First-principles data

We ran r2SCAN on an O atom (bonded to 1 In and 2 Zn at 1.90 to 2.12 Å) in amorphous indium gallium zinc oxide with an atomic ratio of In:Ga:Zn = 2:1:3 (defect-free, quenched sample 6) (remark: such values missed their lab check; a learned potential made the glass) and found that its quadrupole coupling C_Q of ¹⁷O is 3.79 MHz and its field-gradient asymmetry η is 0.35. When an O atom (bonded to 1 In and 3 Zn; 2.76 Å from the defect) at an O vacancy (charge 0; the missing O was bonded to 3 In and 2 Zn; nearest metals In at 1.5 Å, In at 2.3 Å, In at 2.4 Å, Zn at 2.4 Å and Zn at 2.5 Å) in amorphous indium gallium zinc oxide with an atomic ratio of In:Ga:Zn = 4:1:1 is calculated with LAK on r2SCAN geometries (remark: such values missed their lab check; a learned potential made the glass), the quadrupole coupling C_Q of ¹⁷O is 2.36 MHz. We ran HSE06 on r2SCAN geometries on an O atom (bonded to 3 Ga; 2.59 Å from the defect) at an O vacancy holding two H (charge +2; as one H on metal and a hydroxyl; the missing O was bonded to 3 Ga; nearest metals Ga at 1.9 Å, Ga at 2.3 Å, Ga at 2.5 Å, Ga at 2.7 Å and Ga at 2.9 Å) in Ga₂O₃ in the amorphous phase (remark: such values missed their lab check; a learned potential made the glass) and found that its quadrupole coupling C_Q of ¹⁷O is 4.98 MHz. We ran LAK on r2SCAN geometries on an O atom (bonded to 1 In and 3 Ga; 2.92 Å from the defect) at an O vacancy holding one H (charge +1; as H on metal; the missing O was bonded to 3 Ga; nearest metals Ga at 2.0 Å, Ga at 2.1 Å, Ga at 2.2 Å, In at 3.5 Å and In at 3.7 Å) in amorphous In-Ga-O with In:Ga = 1:5 (remark: such values missed their lab check; a learned potential made the glass; the sign means little, as η is near 1) and found that its quadrupole coupling C_Q of ¹⁷O is -2.48 MHz. We ran r2SCAN on an O atom (bonded to 4 In; to 3 In without the defect; 3.50 Å from the defect) at interstitial H (charge -1; as a hydroxyl; nearest metals In at 2.5 Å, In at 2.7 Å, In at 2.8 Å, In at 2.9 Å and In at 2.9 Å) in amorphous In2O3 (remark: such values missed their lab check; a learned potential made the glass; it may ionize in a larger cell; metals trap two of the electrons, and in HSE06 such forms are almost never as stable as charge +1; includes a lasting rearrangement of the glass) and found that its quadrupole coupling C_Q of ¹⁷O is -3.05 MHz and its field-gradient asymmetry η is 0.39. We ran HSE06 on r2SCAN geometries on an O atom (bonded to 3 In and 1 Ga; 3.00 Å from the defect) at an O vacancy with one H 2.8 Å away (charge -1; as H on metal; the missing O was bonded to 2 In, 1 Ga and 1 Zn; the metals nearest to the vacant site are In at 1.5 Å, In at 2.1 Å, Zn at 2.2 Å, Ga at 2.2 Å and Ga at 3.4 Å) in amorphous indium gallium zinc oxide with an atomic ratio of In:Ga:Zn = 3:1:2 (remark: such values missed their lab check; a learned potential made the glass; metals trap two of the electrons, and in HSE06 such forms are almost never as stable as charge +1; the sign means little, as η is near 1) and found that its quadrupole coupling C_Q of ¹⁷O is -1.21 MHz. We ran r2SCAN on an O atom (bonded to 2 In and 1 Ga at 1.88 to 2.10 Å) in amorphous In-Ga-Zn oxide (In:Ga:Zn = 3:2:1) (defect-free, quenched sample 8) (remark: such values missed their lab check; a learned potential made the glass) and found that its quadrupole coupling C_Q of ¹⁷O is 3.77 MHz and its field-gradient asymmetry η is 0.56. We ran HSE06 on r2SCAN geometries on an O atom (bonded to 3 In and 1 Zn; 3.89 Å from the defect) at interstitial H (charge -1; as H on metal; nearest metals Zn at 1.7 Å, In at 1.8 Å, Zn at 2.8 Å, Ga at 3.1 Å and In at 3.2 Å) in amorphous In-Ga-Zn oxide (In:Ga:Zn = 3:1:1) (remark: such values missed their lab check; a learned potential made the glass; usually not the lowest form at this charge) and found that its quadrupole coupling C_Q of ¹⁷O is -2.43 MHz. When an O atom (bonded to 4 Zn at 1.89 to 2.03 Å) in amorphous In-Zn-O with In:Zn = 2:1 (defect-free, quenched sample 6) is calculated with HSE06 on r2SCAN geometries (remark: such values missed their lab check; a learned potential made the glass), the quadrupole coupling C_Q of ¹⁷O is 3.36 MHz. When an O atom (neighbours Zn at 1.94 Å (which has 4 O), Ga at 1.99 Å (4 O), Zn at 2.09 Å (4 O), In at 2.16 Å (5 O); 2.35 Å from the defect) at an O vacancy holding one H (charge +1; as H on metal; the missing O was bonded to 2 Ga and 2 Zn; nearest metals Ga at 1.8 Å, Ga at 1.9 Å, Zn at 2.5 Å, Zn at 2.7 Å and Zn at 3.3 Å) in amorphous indium gallium zinc oxide with an atomic ratio of In:Ga:Zn = 1:1:4 is calculated with LAK on r2SCAN geometries (remark: such values missed their lab check; a learned potential made the glass; includes a lasting rearrangement of the glass), the quadrupole coupling C_Q of ¹⁷O is 2.24 MHz and the field-gradient asymmetry η is 0.74. When an O atom (bonded to 3 In and 1 Ga; 2.74 Å from the defect) at interstitial H (charge -1; as a hydroxyl; nearest metals Ga at 2.3 Å, Ga at 2.4 Å, In at 2.8 Å, In at 3.0 Å and In at 3.1 Å) in amorphous In-Ga-O with In:Ga = 3:1 is calculated with LAK on r2SCAN geometries (remark: such values missed their lab check; a learned potential made the glass; it may ionize in a larger cell; metals trap two of the electrons, and in HSE06 such forms are almost never as stable as charge +1), the quadrupole coupling C_Q of ¹⁷O is 3.21 MHz. We ran r2SCAN on an O atom (bonded to 3 Ga at 1.87 to 1.92 Å) in amorphous indium gallium zinc oxide with an atomic ratio of In:Ga:Zn = 1:4:1 (defect-free, quenched sample 7) (remark: such values missed their lab check; a learned potential made the glass) and found that its quadrupole coupling C_Q of ¹⁷O is 5.74 MHz and its field-gradient asymmetry η is 0.14. We ran LAK on r2SCAN geometries on an O atom (bonded to 4 Zn; 3.08 Å from the defect) at an O vacancy (charge 0; the missing O was bonded to 1 In and 3 Zn; nearest metals Zn at 1.7 Å, In at 1.8 Å, Zn at 2.1 Å, Zn at 2.2 Å and Zn at 3.2 Å) in amorphous In-Zn-O with In:Zn = 1:5 (remark: such values missed their lab check; a learned potential made the glass; includes a lasting rearrangement of the glass) and found that its quadrupole coupling C_Q of ¹⁷O is -2.24 MHz. We ran r2SCAN on an O atom (bonded to 1 In and 3 Ga; to 1 In and 2 Ga without the defect; 3.40 Å from the defect) at an O vacancy (charge 0; the missing O was bonded to 3 Ga; nearest metals Ga at 1.6 Å, Ga at 2.5 Å, Zn at 2.6 Å, Ga at 2.6 Å and Ga at 3.3 Å) in amorphous indium gallium zinc oxide with an atomic ratio of In:Ga:Zn = 1:3:2 (remark: such values missed their lab check; a learned potential made the glass) and found that its quadrupole coupling C_Q of ¹⁷O is 2.19 MHz and its field-gradient asymmetry η is 0.49. We ran HSE06 on r2SCAN geometries on an O atom (bonded to 1 In, 2 Ga and 1 Zn; to 1 In, 1 Ga and 1 Zn without the defect; 3.61 Å from the defect) at an O vacancy holding one H (charge -1; as H on metal; the missing O was bonded to 1 In, 2 Ga and 1 Zn; nearest metals Zn at 1.6 Å, Ga at 2.0 Å, Ga at 2.1 Å, In at 2.5 Å and Ga at 2.9 Å) in amorphous In-Ga-Zn oxide (In:Ga:Zn = 2:3:1) (remark: such values missed their lab check; a learned potential made the glass; it may ionize in a larger cell; metals trap two of the electrons, and in HSE06 such forms are almost never as stable as charge +1) and found that its quadrupole coupling C_Q of ¹⁷O is -3.97 MHz. When an O atom (bonded to 3 In and 1 Zn; 2.93 Å from the defect) at interstitial H (charge -1; as H on metal; nearest metals In at 1.9 Å, In at 2.0 Å, Zn at 2.7 Å, In at 3.2 Å and In at 3.4 Å) in amorphous In-Zn-O with In:Zn = 5:1 is calculated with HSE06 on r2SCAN geometries (remark: such values missed their lab check; a learned potential made the glass; usually not the lowest form at this charge), the quadrupole coupling C_Q of ¹⁷O is 3.92 MHz.